{"formula": "tetragonal Ag2HgSiTe4", "sg": "I-42m", "xc": "PET-OMAD-S (machine-learned potential)", "elastic tensor component C44 [GPa]": 18.33, "Voigt-Reuss-Hill Poisson ratio ν_VRH": 0.359, "isotropic aggregate VP [km/s]": 3.143, "shear sound speed (polycrystalline) [km/s]": 1.475, "Debye temperature ΘD from the average sound velocity [K]": 157.7}
{"formula": "rhombohedral CdMgO6Sn2", "sg": "R3", "xc": "SevenNet-l3i5 (machine-learned potential)", "elastic tensor component C44 [GPa]": 42.88, "Voigt-Reuss-Hill Poisson ratio ν_VRH": 0.317}
{"formula": "InAl2N2P", "sg": "P3m1", "xc": "PET-MAD-S 1.6 (machine-learned potential)", "elastic tensor component C44 [GPa]": 58.36, "Voigt-Reuss-Hill Poisson ratio ν_VRH": 0.289, "Vickers hardness HV from an empirical formula [GPa]": 9.178, "isotropic aggregate VP [km/s]": 7.005, "shear sound speed (polycrystalline) [km/s]": 3.818, "Debye temperature ΘD from the average sound velocity [K]": 512.8}
{"formula": "hexagonal As2S3Y4", "sg": "P-6m2", "xc": "DFT (PBEsol)", "elastic tensor component C44 [GPa]": 28.82, "Voigt-Reuss-Hill Poisson ratio ν_VRH": 0.300, "isotropic aggregate VP [km/s]": 4.973, "shear sound speed (polycrystalline) [km/s]": 2.656, "Debye temperature ΘD from the average sound velocity [K]": 303.7}